DFT results

When a Co interstitial defect (Co$_\text{i}$) in ferroelectric orthorhombic ZrO$_2$ (using elemental reference phases for the atomic chemical potentials) is calculated with rev-vdW-DF2 with HSE06 band edges (remark: a lower state may be missing; not checked against measurements), the energy of defect formation with the Fermi level at the gap centre is 2.97 eV and the energetically most favorable charge state, Fermi level halfway between VBM and CBM is 1 e. When Sn on Si's site in beta-Si3N4 in P63/m (with the pure elements as reservoirs) is calculated with rev-vdW-DF2 with HSE06 band edges (remark: not converged with the cell's size; not checked against measurements), the energy of defect formation with the Fermi level at the gap centre is 4.52 eV and the energetically most favorable charge state, Fermi level halfway between VBM and CBM is 0.00 e.